Computed values

crystal, symmetry, case, method, remark, Si-29 contact hyperfine constant [MHz], ²⁹Si anisotropic HFCC A_aniso (A∥ = A_iso + 2A_aniso) [MHz]
diamond cubic Si, Fd-3m, "Rh on Si's site, charge 0, spin 1/2, about C3v symmetry, nucleus: Si with 4 Si at 2.35 to 2.36 Å, 7.79 Å from the atom with the most spin, mean of 3 alike", HSE06, sensitive to the k-mesh; the isotropic part lacks core polarization, -11.8, -1.83